With TASK, we obtain for interstitial O near the interface of amorphous HfO2 on monolayer WS2 (0.1 Å into the monolayer WS2 from interface 1, bonded to 1 S at charge 0, bonded to 1 H + 1 Hf at charge -2) (remark: one site in one model; one charge is only metastable; the same calculation in HSE06 missed its lab check) an energy separation from the monolayer WS₂ VBM up to the (0/-1) transition level of 1.92 eV.